First-principles data

We ran DFT-LDA on MoWGe$_2$Si$_2$ (C2/m, no. 12) (2/2 superlattice) and found that its volumetric mass density is 9.572 g cm⁻³, its average nearest-neighbor distance is 2.610 angstrom, its a is 7.961 angstrom, its lattice parameter b is 4.580 angstrom, its lattice constant c is 9.158 angstrom and its β (conventional cell) is 90.00 degrees. We ran HSE06 hybrid DFT on KNaLi2Te2 (Pmma) (1 + 1 superlattice) and found that its computed VBM–CBM gap is 2.82 eV. We ran BLYP on SrCaCo2O4 (P4/mmm) (2 + 2 superlattice) and found that its E$_{form}$ is -2.06 eV per atom. We ran SCAN on a nanosheet of indium monoselenide and found that its computed VBM–CBM gap is 1.93 eV. When Zr$_2$CN (P$\bar{6}$m2, no. 187) (4/4 superlattice) is calculated with GGA-PBEsol, the volumetric mass density is 7.040 g cm⁻³, the average nearest-neighbor distance is 2.281 angstrom, the a is 3.223 angstrom, the lattice constant c is 21.87 angstrom, the avg. distance from N to its 6 NNs is 2.313 angstrom and the avg. distance from C to its 6 NNs is 2.305 angstrom. When SnGe$_3$TeSe$_2$S (Pm, no. 6) (1/1 superlattice) is calculated with PBEsol0, the computed VBM–CBM gap is 1.72 eV. We ran MACE-MPA-0 (machine-learned potential) on Sb3AlP4 (Pmm2) and found that its E$_{form}$ is 0.01 eV per atom. Experimentally, AlP (F-43m) has a = 5.463 Å (zincblende, 300 K) and a density of 2.4 g/cm³ (cubic, 300 K). We ran GGA-PBEsol on B3 aluminum phosphide and found that its a is 5.471 angstrom, its volumetric mass density is 2.350 g cm⁻³, its average nearest-neighbor distance is 2.369 angstrom and its avg. distance from Al to its 4 NNs is 2.369 angstrom. We ran DFT-LDA on a nanosheet of HfSTe (parallel bilayer, S-on-S stacking) and found that its computed VBM–CBM gap is 0.00 eV. When FeCoNi2B4 (Pmm2) (2 + 2 superlattice) is calculated with DFT-LDA, the volumetric mass density is 7.568 g cm⁻³, the average nearest-neighbor distance is 1.930 angstrom, the a is 2.829 angstrom, the lattice parameter b is 2.975 angstrom, the lattice constant c is 14.36 angstrom and the avg. distance from Fe to its 7 NNs is 2.095 angstrom. We ran GGA-PBEsol on PbSiSn2 (R3m) and found that its E$_{form}$ is 0.23 eV per atom. We ran GGA-PBE on CsKNa2Au4 (Pmmm) (1 + 1 superlattice) and found that its avg. distance from K to its 14 NNs is 3.698 angstrom.